DFT results

Compound; Space group; System; Theory; Remark; Specific surface energy [J/m²]
tetragonal In4GaAs5 (100); I-4; 19.0 Å thick; HISS; doubtful: it includes the strain energy of another functional's geometry; 1.00
trigonal Fe2Co3Pd3 (11-20); P3m1; 4.0 Å thick; SevenNet-0 (machine-learned potential); -; 1.69
rhombohedral Ga2AlB2As5 (11-20); R3m; 5.6 Å thick; GAM; doubtful: it includes the strain energy of another functional's geometry; 0.32
trigonal IrPd2Te6 (10-10); P-31m; 6.2 Å thick; r2SCAN; -; 0.61
tetragonal CaSc4Ga5 (110); P4/mmm; 7.1 Å thick; PET-OMAD-S (machine-learned potential); -; 1.10
trigonal diyttrium carbide (11-20); P-3m1; 5.3 Å thick; MACE-MPA-0 (machine-learned potential); -; 1.16
hexagonal La2PdAgGe2 (11-20); P-6m2; 6.6 Å thick; r2SCAN+D3(BJ)+SOC; doubtful: it includes the strain energy of another functional's geometry; 1.46
rhombohedral Si4C3Sn (11-20); R3m; 5.0 Å thick; PBEsol; -; 1.47
hexagonal CaNi2 (10-10); P6_3/mmc; 4.3 Å thick; HSE06; doubtful: it includes the strain energy of another functional's geometry; 0.50
NiCu; C2/m; (001) surface, 3.8 Å film; PET-OMat-S (machine-learned potential); -; 1.84
tetragonal CaAg3In (100); I4mm; 10.3 Å thick; PET-OMAD-S (machine-learned potential); -; 0.75
hexagonal Ti4AuC2Sb (11-20); P-6m2; 4.7 Å thick; PBEsol; -; 2.10
orthorhombic MgHN (110); Ama2; 5.3 Å thick; LAK; doubtful: it includes the strain energy of another functional's geometry; 1.07
Mg3IrCu2; P-3m1; (10-10) surface, 11.4 Å film; rev-vdW-DF2; doubtful: it includes the strain energy of another functional's geometry; 1.57
Pd3Zn2Al2; R-3m; (0001) surface, 13.6 Å film; MACE-MPA-0 (machine-learned potential); -; 1.00
orthorhombic CaAg2GeF8 (010); Cmmm; 11.4 Å thick; HSE06; -; 0.06
monoclinic Mg2PdAu8 (001); C2/m; 6.2 Å thick; r2SCAN+rVV10; doubtful: it includes the strain energy of another functional's geometry; 1.43
orthorhombic BaRu2O6 (100); Pbam; 12.0 Å thick; optB86b-vdW; doubtful: it includes the strain energy of another functional's geometry; 1.00
tetragonal TiPd4 (110); I4/m; 13.1 Å thick; EAM (force field); -; 1.75
orthorhombic NiPS (110); Pca2_1; 7.7 Å thick; BEEF-vdW; doubtful: it includes the strain energy of another functional's geometry; 0.77
rhombohedral SrIrCuZn (11-20); R3m; 4.3 Å thick; r2SCAN; -; 1.11
HfZr2; Cmcm; (001) surface, 5.1 Å film; PET-OMAD-S (machine-learned potential); -; 1.52
tetragonal NbNi2Al5 (100); I4/mmm; 9.8 Å thick; r2SCAN+rVV10; doubtful: it includes the strain energy of another functional's geometry; 2.05
HfPd2Au; P4/mmm; (110) surface, 12.1 Å film; HSE06; doubtful: it includes the strain energy of another functional's geometry; 1.39
orthorhombic Pd4Ni2Ge2Si (010); Amm2; 10.9 Å thick; LDA; doubtful: it includes the strain energy of another functional's geometry; 1.93
orthorhombic Pt6Ni5Zn (001); Immm; 11.4 Å thick; r2SCAN; doubtful; 2.30
rhombohedral HfZrCS (11-20); R3m; 10.1 Å thick; MACE-MPA-0 (machine-learned potential); -; 1.96
tetragonal Ir2Rh (001); I4_1/amd; 17.2 Å thick; optB88-vdW; doubtful: it includes the strain energy of another functional's geometry; 2.92
Cs6AlSb3; P21/m; (010) surface, 9.7 Å film; r2SCAN; -; 0.27
ScPtNiGa; P-6m2; (11-20) surface, 10.4 Å film; PBEsol; -; 1.69
rhombohedral Tl2MnSnCl6 (11-20); R-3; 3.7 Å thick; r2SCAN; not the ground state; 0.25
tetragonal LaYAuZn (110); P4mm; 10.2 Å thick; vdW-DF-C09; doubtful: it includes the strain energy of another functional's geometry; 1.36